| Compound | Space group | System | Theory | Remark | Result |
|---|---|---|---|---|---|
| TaHfInC | P-3m1 | using the TaNbInC cell parameters | LDA | - | density of states within about 0.2 eV of the Fermi energy 0.270 states/eV per atom |
| Zr₂Ti₂GeSi | P4mm | +2% biaxial strain in (001), no Poisson relaxation | OFR2 | - | density of states within about 0.2 eV of the Fermi energy 0.876 states/eV per atom; E(ε) − E(0) 12.69 meV atom⁻¹; average in-plane stress (tensile positive) 5.723 GPa |
| La₄Sc | R-3m | under 1.5 GPa | PBEsol | - | density of states within about 0.2 eV of the Fermi energy 1.654 states/eV per atom |
| LaPtAl3 | I4mm | - | PBEsol | - | density of states within about 0.2 eV of the Fermi energy 0.519 states/eV per atom; Voigt–Reuss–Hill shear modulus 46.52 GPa; VRH Young's modulus 120.6 GPa; C11 156.1 GPa; C12 52.10 GPa; C13 78.17 GPa |
| Ga3AsN2 | I-4m2 | - | LAK | - | density of states within about 0.2 eV of the Fermi energy 0.061 states/eV per atom |
| Zr₂CoIr₃In₂ | C222 | +2% equibiaxial strain in (010) | rev-vdW-DF2 | - | density of states within about 0.2 eV of the Fermi energy 0.440 states/eV per atom |
| corundum-type Ti2O3 | R-3c | - | r2SCAN+D3(BJ)-ATM | - | density of states within about 0.2 eV of the Fermi energy 0.443 states/eV per atom |
| Ti2Ir3Ga | P4/mmm | - | r2SCAN | - | density of states within about 0.2 eV of the Fermi energy 0.999 states/eV per atom |
| Ta₂WVC₄ | Pmm2 | - | PBEsol | - | density of states within about 0.2 eV of the Fermi energy 0.774 states/eV per atom; Voigt–Reuss–Hill shear modulus 167.2 GPa; VRH Young's modulus 428.0 GPa; isotropic Poisson ratio (VRH) 0.280; longitudinal wave speed cL in a polycrystal 6.559 km/s; S-wave velocity of the polycrystalline material 3.624 km/s |
| AuBiOSe | Cmme | using the AuBiOS cell parameters | PBEsol | - | density of states within about 0.2 eV of the Fermi energy 0.047 states/eV per atom |
| Ti4PdHg | P4/mmm | on the lattice of Zr4PdHg | WC | - | density of states within about 0.2 eV of the Fermi energy 1.105 states/eV per atom |
| NiCu | Amm2 | - | PBEsol | - | density of states within about 0.2 eV of the Fermi energy 1.215 states/eV per atom; spin polarisation in the vicinity of the Fermi level -43.00 %; largest local magnetic moment (spin contribution) 0.251 μB; ħω_p (directional average) 3.980 eV; mean ρ0 × λ over crystal directions 10.25 10⁻¹⁶ Ω m² |
| V2Ru3 | I4/mmm | - | r2SCAN | - | density of states within about 0.2 eV of the Fermi energy 0.767 states/eV per atom; ħω_p (directional average) 3.462 eV; ħω_p,ab 3.926 eV; ħω_p,c 2.265 eV; mean ρ0 × λ over crystal directions 13.19 10⁻¹⁶ Ω m²; bulk resistivity × MFP, basal plane 10.62 10⁻¹⁶ Ω m² |
| indium monoselenide | I4/mmm | - | rev-vdW-DF2 | - | density of states within about 0.2 eV of the Fermi energy 0.180 states/eV per atom; mean Fermi velocity ⟨vF⟩ 4.907 10⁵ m/s; energy difference ΔE with respect to the R3m phase 26.92 meV atom⁻¹ |
| In₂SnBi₂ | C2/m | - | r2SCAN | doubtful | density of states within about 0.2 eV of the Fermi energy 0.411 states/eV per atom |
| YTi₂N₃ | P-3m1 | - | HSE06 | - | density of states within about 0.2 eV of the Fermi energy 0.275 states/eV per atom |
| ScHfMo4 | F-43m | at 2.5 GPa | PBEsol | - | density of states within about 0.2 eV of the Fermi energy 0.724 states/eV per atom |
| SnHg3Se2Te2 | Fmm2 | on the lattice of SnPb3Se2Te2 | PBEsol | - | density of states within about 0.2 eV of the Fermi energy 0.440 states/eV per atom |
| Zr₂RuRh | Fm-3m | - | LDA | - | density of states within about 0.2 eV of the Fermi energy 0.772 states/eV per atom; mean Fermi velocity ⟨vF⟩ 3.851 10⁵ m/s |
| NbZr4Zn3 | P4/mmm | - | r2SCAN-L | - | density of states within about 0.2 eV of the Fermi energy 0.792 states/eV per atom |
| 3R-niobium disulfide | - | +0.5% equibiaxial strain in (0001) | optB88-vdW | - | density of states within about 0.2 eV of the Fermi energy 1.002 states/eV per atom; mean Fermi velocity ⟨vF⟩ 2.073 10⁵ m/s; E(ε) − E(0) 0.897 meV atom⁻¹; average in-plane stress (tensile positive) 1.144 GPa |
| Au₄Ag₂ZnCd | I4/mmm | +3% [110] uniaxial strain, lateral dimensions fixed | BLYP | - | density of states within about 0.2 eV of the Fermi energy 0.293 states/eV per atom |
| Ti₆IrPd | I4/mmm | - | HSE06 | - | density of states within about 0.2 eV of the Fermi energy 0.849 states/eV per atom |
| Sc₂Ti₃N₄ | P-3m1 | - | PBEsol | doubtful | density of states within about 0.2 eV of the Fermi energy 0.429 states/eV per atom |
| YPt₄In | F-43m | - | GAM | - | density of states within about 0.2 eV of the Fermi energy 0.606 states/eV per atom |
| rhodium | I4/mmm | - | PBEsol | - | density of states within about 0.2 eV of the Fermi energy 1.484 states/eV per atom; mean Fermi velocity ⟨vF⟩ 5.261 10⁵ m/s |
| HfNi₃Zn₄ | I4/mmm | using the HfTi₃Zn₄ cell parameters | LDA | - | density of states within about 0.2 eV of the Fermi energy 1.076 states/eV per atom; largest local magnetic moment (spin contribution) 0.000 μB |
| NiAlGe | P4/nmm | - | PBEsol | - | density of states within about 0.2 eV of the Fermi energy 0.349 states/eV per atom; Voigt–Reuss–Hill shear modulus 61.19 GPa; VRH Young's modulus 158.3 GPa; C11 203.0 GPa; C12 69.29 GPa; C13 84.89 GPa |
| TaNb₅Co₂ | I4/mmm | - | LDA (VWN) | - | density of states within about 0.2 eV of the Fermi energy 1.117 states/eV per atom |
| ScGe2 | Cmcm | +2% biaxial strain in the (001) plane, other dimensions held | AM05 | - | density of states within about 0.2 eV of the Fermi energy 0.440 states/eV per atom |
| Ta₅Rh | C2/m | - | PBEsol | - | density of states within about 0.2 eV of the Fermi energy 0.578 states/eV per atom; Voigt–Reuss–Hill shear modulus 87.63 GPa; VRH Young's modulus 233.0 GPa; isotropic Poisson ratio (VRH) 0.329; longitudinal wave speed cL in a polycrystal 4.565 km/s; S-wave velocity of the polycrystalline material 2.304 km/s |
| HfWGe₂Si₂ | P4mm | - | revTPSS | - | density of states within about 0.2 eV of the Fermi energy 0.278 states/eV per atom |